NiHgF6 (R-3), Ga incorporated on the Hg sublattice, 1 in every 4 substituted | WC (remark: doubtful: it includes the strain energy of another functional's geometry) | substitution energy -4.0 eV
NbMo2CrN4 (P3m1), F incorporated on the N sublattice (next to 6 Mo), 1 in every 16 substituted | r2SCAN+rVV10 | substitution energy 1.0 eV
Cu3Au-type NbIr3, Zn incorporated on the Nb sublattice, 1 in every 8 substituted | OFR2 (remark: doubtful) | substitution energy 2.2 eV
CdTe, Hf incorporated on the Cd sublattice, 1 in every 16 substituted | PET-OMat-S (machine-learned potential) | substitution energy 1.0 eV
SrNi2Ga9 (P6/mmm), Pb substituting for Ga (2-fold site), 1 in 18 | r2SCAN+SOC (remark: doubtful: it includes the strain energy of another functional's geometry) | substitution energy 1.7 eV
stibnite Sb2S3 (Pnma), Zr substituting for Sb (3-fold site), 1 in 16 | PET-OMAD-S+D3(BJ) (machine-learned potential) | substitution energy -3.6 eV
Ni2In3 (P-3m1), Ir incorporated on the In sublattice (6-fold site), 1 in every 18 substituted | DFT-r2SCAN (remark: doubtful) | substitution energy 1.5 eV
Ag2Ga2S3Te (C2), As substituting for S (site 1 of 2), 1 in 12 | SevenNet-l3i5 (machine-learned potential) | substitution energy 1.1 eV
HfZrNi2Ge4 (P4mm), Y incorporated on the Zr sublattice, 1 in every 4 substituted | MACE-MPA-0 (machine-learned potential) | substitution energy 0.2 eV
KTlTe5 (Cm), Pb incorporated on the Tl sublattice, 1 in every 4 substituted | DFT-r2SCAN | substitution energy 0.1 eV
SiO2 (C2/m), Ga incorporated on the Si sublattice (site 2 of 3), 1 in every 12 substituted | r2SCAN+D4 (remark: doubtful: it includes the strain energy of another functional's geometry) | substitution energy 6.3 eV
CsB3H3 (Fm-3m), C incorporated on the B sublattice, 1 in every 24 substituted | rSCAN (remark: doubtful: it includes the strain energy of another functional's geometry) | substitution energy 2.9 eV